Al3NiPt2Ti2Hf (Amm2) / PET-OMat-S (machine-learned potential) / elastic Debye temperature: 354.7 K
BiLaKCsSe4 (P2/m) / r²SCAN / elastic Debye temperature: 195.9 K
GaAl2P3 (Cc) / PET-OMAD-S (machine-learned potential) / elastic Debye temperature: 465.2 K
Zn7S3Se4 (Imm2) / Stillinger-Weber (force field) / elastic Debye temperature: 299.0 K